Calculated properties

According to r2SCAN+rVV10//rev-vdW-DF2, Al(CH3)3 adsorbed on Mo(321) precovered with 3.0 (CH3)3CN per nm² (1.67 nm² cell) (remark: the same calculation in rev-vdW-DF2 missed its lab check on clean surfaces; it may split as it lands; the layer has a lower arrangement that the search missed; the search may have missed a lower arrangement of the layer) has an adsorption energy (negative if bound) of -1.49 eV.

At the HSE06 ΔSCF level, an O atom (bonded to 3 Al at 1.76 to 1.90 Å; 3.4 Å from the defect's centre; 3.4 Å into the amorphous Al2O3 from the interface) at an O vacancy (charge 0; 2.1 Å into the amorphous Al2O3 from the interface) in a stack of amorphous In3GaZn2O8 capped with amorphous Al2O3 (remark: atoms' shifts narrowly missed their lab check; one small model of the interface) shows a core-level O 1s binding-energy shift (relative to the same atom without the defect) of -0.04 eV.

According to dielectric-dependent r2SCAN hybrid on r2SCAN geometries, interstitial Cu at the core of the 90° Shockley partial dislocation with As core atoms in AlAs (aluminum arsenide) in F-43m, #216 (Burgers vector 1/6⟨112⟩, line along ⟨110⟩, glide plane (111), core structure: glide set, with the double-period reconstruction, one defect per 16.1 Å of line) (remark: the same calculation in r2SCAN missed its lab check in Si; includes the potential of a charged line, which depends on the cell) has a binding energy to the dislocation (positive if they attract, Fermi level at mid-gap, charge -1 at the core and +1 in the bulk) of 0.81 eV.

According to r2SCAN-D4/SMD//B3LYP-D4, Si–H bond breaking in the silicon cluster model SiH2(SiH3)–H by neutral HF and the H3O⁺ cation in aqueous solution (microsolvated by 3 additional H2O, c(preassociated etchant) = 1 mol/L, direct path without an adduct) (remark: this method missed its lab check; the change with temperature is unreliable) has a log10 of the Eyring rate per bond in s⁻¹ (80 °C, 1 mol/L of preassociated etchant) of -1.6.

At the DFT-PBEsol level, the band of the bend of OH bonded to Ga and In (the lower in wavenumber of 2 such; one mode per cell) at the reacting site before the step O-H* + O-SiH3* → (O)2SiH2* + H2 (earlier: SiH3(NiPr2) binds at O-H and loses NiPr2 as HNiPr2) on amorphous InGaZnO4 slab bearing 6.9 OH per square nanometer of surface (A_cell = 1.2 nm²) (remark: not checked against measurements; one small patch, and a learned potential made the glass; less sure, as it couples to atoms that were held) shows an infrared intensity (per cell, field normal to the surface) of 13 km/mol.

At the DD-r2SCAN level, an aluminum-on-hafnium substitution next to an aluminum-on-hafnium substitution in m-hafnium oxide (lowest-energy structure taken separately for each charge) (remark: not checked against measurements) shows a lowest principal value of the elastic dipole (positive if it expands the crystal) (charge 0) of -31.1 eV, a middle principal value of the elastic dipole (positive if it expands the crystal) (charge 0) of -13.1 eV and a highest principal value of the elastic dipole (positive if it expands the crystal) (charge 0) of -0.7 eV.

According to r2SCAN+rVV10, SiHCl3 adsorbed on chlorinated rutile TiO2(110), with 2.6 terminal Cl and 2.6 bridging Cl per nm² (coverage 0.87 per nm², intact) (remark: not checked against measurements; depends on the slab's thickness) has an adsorption energy (negative if bound) of -0.65 eV.

At the r2SCAN+rVV10 level, a bilayer of GaSe-type GaInSe2 (Se-Ga-In-Se from the bottom) on SnSe2 in AbC CaaC stacking (stacking written from the bottom layer up, anion sites capitalized, lattice mismatch fully accommodated by strain) (remark: not checked against measurements) shows an energy relative to AbC AbbA stacking of 81.46 meV per unit cell, an interlayer spacing between the facing atomic planes of 3.921 Å and an electrostatic potential step (vacuum above minus below) of -245.4 mV.

According to ωB97X-D3(BJ), Hf(OH)3I + H2O → Hf(OH)4 + HI (gas-phase protonolysis) has a Hf-O distance (new bond in the first product) of 1.93 Å, a Hf-O Mayer bond order (new bond in the first product) of 0.99, a Hirshfeld charge on the Hf in the first product of 0.88 e, a H-I distance (new bond in the second product) of 1.61 Å and a H-I Mayer bond order (new bond in the second product) of 0.99.

At the r2SCAN with HSE06 band edges + a hydrogenic model with r2SCAN's band mass level, Si on Al's site in Ga7AlAs8 in F-43m (an ordered alloy) (remark: spin-orbit coupling matters here, and is left out; this method missed its lab check) shows a transition level above valence band (+1/0) of 1.48 eV and a transition level below conduction band (+1/0) of 0.01 eV.

According to DFT-r2SCAN, a substitutional gold atom next to a substitutional aluminum atom in silicon-I (lowest-energy structure taken separately for each charge) has a lowest principal value of the elastic dipole (positive if it expands the crystal) (charge +1, Fermi level at the valence band top) of -0.1 eV, a middle principal value of the elastic dipole (positive if it expands the crystal) (charge +1, Fermi level at the valence band top) of 3.0 eV and a highest principal value of the elastic dipole (positive if it expands the crystal) (charge +1, Fermi level at the valence band top) of 10.6 eV.

According to optB88-vdW on rev-vdW-DF2 geometries, an ordered monolayer of the alcohol C10H5F17O (R-OH → RO* + H*, R = 1H,1H,2H,2H-perfluorodecyl, H* on a surface anion) on clean α-Al2O3(1-102) surface (Γ = 2.05 molecules nm⁻², 1/cell) (remark: not checked against measurements) has a reaction energy per molecule (from the uncoated surface and the gas, negative if favourable) of -3.20 eV.

According to r2SCAN+rVV10 on r2SCAN geometries, one impact of a neutral 50 eV Ar atom on reconstructed clean β-Si3N4(0001) (polar angle 75° from the surface normal, flight line 1.55 Å from N 0.5 Å down from the top and 1.64 Å from Si 0.9 Å down from the top, slab temperature 0 K, taken at the force maximum on the projectile) (remark: not checked against measurements; one trajectory, not a mean) has a potential energy (relative to the slab at rest and the projectile far away) of 4.93 eV.

According to r2SCAN on HSE06 geometries, a nitrogen-on-oxygen substitution next to a magnesium-on-zirconium substitution in monoclinic zirconia in P2_1/c, #14 (charge 0, spin 1/2, on the O site with 3 Zr at a mean 2.09 Å, about C1 symmetry, nucleus: Zr with 7 O at 2.06 to 2.28 Å, 3.02 Å from the atom with the most spin) has a quadrupole coupling eQVzz/h of ⁹¹Zr of 33.7 MHz and a net spin on the atom (in its Voronoi cell) of 0.009 electrons.

According to DFT-HSE06, a platinum-on-cadmium substitution in zincblende cadmium sulfide has a zero phonon line (electron capture at charge +1) of 1.26 eV, a relaxation energy (electron capture at charge +1) of 0.25 eV, a mean phonon energy (electron capture at charge +1) of 37 meV, a classical barrier to nonradiative capture (electron capture at charge +1) of 1.00 eV, an emission peak if radiative (electron capture at charge +1) of 1.01 eV and an emission width at 300 K (electron capture at charge +1) of 0.29 eV.

According to r2SCAN+rVV10 with spin–orbit coupling, Pb on Mo's site in free-standing monolayer 2H-MoS2 (remark: such values missed their lab check) has a transition level above valence band (-1/-2) of 1.85 eV, a transition level below conduction band (-1/-2) of -0.12 eV and a transition level relative to the vacuum level (-1/-2) of -4.27 eV.

At the transition-state theory on rev-vdW-DF2//r2SCAN+rVV10 level, the reaction Ge2H5* → GeH* + GeH4(g) (elimination from an adsorbed fragment; the group's GeH3 leaves with one of its own H atoms) at the two atoms of one dimer (Ge-Ge2H5 and Ge-H) on otherwise hydrogen-covered silicon (001)-(2×1) surface (lateral cell area of 2.36 nm²) (remark: not checked against measurements; the products lie above the transition state) shows a log10 of the rate constant of crossing the barrier in s⁻¹ (from the start of the path, 400 °C) of 3.2, a log10 of the rate constant of crossing the barrier in s⁻¹ (from the start of the path, 600 °C) of 5.5, a log10 of the rate constant of crossing the barrier in s⁻¹ (from the start of the path, 800 °C) of 6.9 and a log10 of the rate constant of crossing the barrier in s⁻¹ (from the start of the path, 1000 °C) of 7.9.

At the DFT-HSE06 level, a carbon-on-indium substitution in wurtzite indium nitride (q = +1, C displaced from the lattice site after relaxation) (remark: from a small supercell, whose images affect the defect strongly; rough, as an atom is too loosely held to be harmonic) shows a stretching force constant between C and N (the nearest N among the neighbors of C and of its starting site) of 14.4 eV/Å², a stretching force constant between C and N (the 2nd to 3rd nearest N among the neighbors of C and of its starting site) of 11.9 eV/Å² and a stretching force constant between C and N (the 4th nearest N among the neighbors of C and of its starting site) of -0.4 eV/Å².

According to r2SCAN+rVV10, a single Bi adatom at a close-packed step of Cu(100) has a distance to the nearest Cu atom (at the step's foot) of 2.67 Å, a Bader charge (at the step's foot) of 0.07 e and a magnitude of its Hirshfeld spin moment (at the step's foot) of 0.00 μB.

At the PBEsol ΔSCF on r2SCAN+rVV10 geometries level, a surface Al atom (bonded to 3 N and F; 1.8 Å below the adsorbate-free surface's top heavy atom) beside intact adsorbed HCl on (0001) surface of AlN with three fluorine atoms for every four outermost aluminum atoms (adsorbed at an areal density of 1.00/nm²) (remark: its lab check passed, but had no case like this; the slab has an unscreened polarization field; the slab's own field lowers the top's lines by roughly 0.55 eV against the substrate's; its calibration, in a metal, may not carry over; at best metastable, as a reacted form is lower; a bond of the surface opens) shows a core-level Al 2p3/2 binding energy (from the vacuum level of the adsorbate-free surface, calibrated to one measured line) of 80.92 eV.

At the DFT-HSE06 level, interstitial H near the interface of pseudomorphic Si on Si0.75Ge0.25(001) (interface 1, 6.8 Å deep in Si, 2 bonded Si neighbours when charged +1, 1 when charged -1) (remark: one site in one model) shows a net spin moment (charge state -1) of 0.00 μB, a length of the H atom's shortest bond, to Si (charge state -1) of 1.702 Å and an intrinsic atomic orbital (IAO) charge of the H atom (charge state -1) of -0.24 e.

According to r2SCAN+rVV10, a shorted capacitor of polar (Pca21) ZrO2 (001) between Ti-ended TiN(111) electrodes (8 cation planes thick, rock-salt TiN strained to fit the film, abrupt single-domain model, polarization counted from cubic fluorite, with 1/2 F added for each outermost cation at its top interface, polarized away from the top interface, planes counted from the interface that the polarization points away from) (remark: not checked against measurements) has a mean cation Bader charge in cation plane 7 of 2.63 e and a mean cation Bader charge in cation plane 8 of 1.90 e.

At the harmonic transition-state theory on optB88-vdW//rev-vdW-DF2 level, the reaction Ir(EtCp)(chd)* → Ir(EtCp)* + chd* on Ir(211) precovered with 1.6 (EtCp) per nm² (1.82 nm² cell, chd: 1,3-cyclohexadiene) (remark: the same calculation in rev-vdW-DF2 missed its lab check on clean surfaces' barriers; an adsorbate's ring lies on the surface, and has nearly left its metal; may be too fast, as any rise to the separated fragments isn't counted) shows a log10 of the forward rate constant in s⁻¹ (200 °C) of 6.5, a log10 of the forward rate constant in s⁻¹ (300 °C) of 7.8 and a log10 of the forward rate constant in s⁻¹ (400 °C) of 8.7.

At the r2SCAN+rVV10 on rev-vdW-DF2 geometries level, an ordered monolayer of the phosphonic acid C11H26NO3P (R-PO(OH)2 → RPO3H* + ½ H2, R = 11-aminoundecyl) on clean nickel (111) surface (remark: not checked against measurements; a small difference, which magnifies errors) shows a reaction energy per added molecule (on going from 3.21 to 3.85 per nm², negative if favourable) of -2.5 eV and a reaction energy per added molecule (on going from 3.85 to 4.81 per nm², negative if favourable) of -3.0 eV.

At the DFT-r2SCAN level, an In atom (bonded to 6 O; 3.46 Å from the defect) at an O vacancy with one H 4.0 Å away (charge -1; as H on metal; the missing O was bonded to 2 In and 2 Zn; the metals nearest to the vacant site are Ga at 1.6 Å, In at 1.6 Å, Zn at 2.1 Å, Ga at 3.2 Å and Zn at 3.4 Å) in amorphous In-Ga-Zn oxide (In:Ga:Zn = 3:1:1) (remark: such values missed their lab check, which had only other elements; a learned potential made the glass; it may ionize in a larger cell; metals trap two of the electrons, and in HSE06 such forms are almost never as stable as charge +1) shows a quadrupole coupling C_Q of ¹¹⁵In of -238 MHz and a field-gradient asymmetry η of 0.39.

At the transition-state theory on PBEsol with r2SCAN+rVV10's prefactor level, a lone Co ad-atom on Nb(100) (remark: the same calculation in r2SCAN+rVV10 missed its lab check on barriers; the prefactor is assumed, and may be tenfold off) shows a rate per path of exchange with a surface atom (25 °C) of 5e-10 s⁻¹, a rate per path of exchange with a surface atom (100 °C) of 1.2e-05 s⁻¹, a rate per path of exchange with a surface atom (250 °C) of 1.2 s⁻¹ and a rate per path of exchange with a surface atom (400 °C) of 690 s⁻¹.

At the r2SCAN+rVV10 level, a short-circuited TiB2(0001)/ZrO2(001)/TiB2(0001) capacitor with a polar Pca2_1 film and Ti-terminated electrodes (8 cation planes thick, AlB2-type TiB2 strained to fit the film, abrupt single-domain model, polarization counted from cubic fluorite, at the interface that the polarization points away from) (remark: not checked against measurements; the film became distorted at an interface) shows an areal density of contacts from the film's O to the electrode's Ti of 22.5 per nm², a shortest length of contacts from the film's O to the electrode's Ti of 2.06 Å, a mean length of contacts from the film's O to the electrode's Ti of 2.16 Å, an areal density of contacts from the film's Zr to the electrode's Ti of 23.8 per nm², a shortest length of contacts from the film's Zr to the electrode's Ti of 3.01 Å and a mean length of contacts from the film's Zr to the electrode's Ti of 3.42 Å.

At the LAK on r2SCAN geometries level, an O atom (bonded to 3 Ga at 1.84 to 2.08 Å) in amorphous Ga-Zn-O with Ga:Zn = 1:2 (quenched sample no. 5, free of defects) (remark: such values missed their lab check; a learned potential made the glass) shows a quadrupole coupling C_Q of ¹⁷O of 4.41 MHz.

At the HISS level, H interstitial near the amorphous La2O3/amorphous HfO2 interface (distance to interface 1 = 0.1 Å, in a-La2O3, CN(O) = 1 at q = +1, CN(Hf) = 1 and CN(La) = 2 at q = -1) (remark: one site in one model; shallow levels aren't counted) shows a stable charge with the Fermi level at the VBM of amorphous La2O3 of 1 e and a stable charge with the Fermi level at the CBM of amorphous La2O3 of -1 e.

According to DFT-PBEsol, the band of the antisymmetric deformation of CH3 bonded to N (mixed with the antisymmetric deformation of CH3 bonded to C; 2 modes per cell) at the reacting site after the step Ge-H* + Hf(NEtMe)4 → Ge-NEtMe* + HfH(NEtMe)3 on Ge(100)-(2×1):H with one H bonded to each Ge of every dimer (A_cell = 1.3 nm²) (remark: the product may have lower forms) has a harmonic wavenumber (intensity-weighted mean) of 1408 cm-1.

According to HSE06 on r2SCAN geometries, an O atom (bonded to 1 In, 1 Ga and 2 Zn; 3.57 Å from the defect) at an O vacancy (charge +2; the missing O was bonded to 2 In and 2 Zn; nearest metals Zn at 2.3 Å, In at 2.3 Å, In at 2.3 Å, Zn at 2.8 Å and Zn at 3.2 Å) in amorphous In-Ga-Zn oxide (In:Ga:Zn = 1:1:2) (remark: such values missed their lab check; a learned potential made the glass) has a quadrupole coupling C_Q of ¹⁷O of 3.85 MHz.

At the rev-vdW-DF2 level, Hf(NH2)(HF)F3 adsorbed on the Hf/N-terminated HfN(100) surface (remark: some starts fell apart, so it may be short-lived) shows a shortest bond from adsorbate Hf to surface N of 2.05 Å, a shortest bond from adsorbate Hf to surface Hf of 3.15 Å, a shortest bond from adsorbate F to surface Hf of 2.27 Å, a shortest bond from adsorbate N to surface Hf of 2.35 Å, a longest Hf-F bond length within the adsorbate of 2.41 Å and a F-H bond length within the adsorbate of 0.97 Å.